Computed values

| Crystal | Symmetry | System | Method | Computed widest gap near the Fermi level [eV] | Computed gap between filled and empty levels [eV] |
|---|---|---|---|---|---|
| ordered Si2.25Ge0.75N4 | P1 | neutral Ge on the Si site (site 9 of 9), 28-atom cell | DFT (PBE) | 3.662 | 3.662 |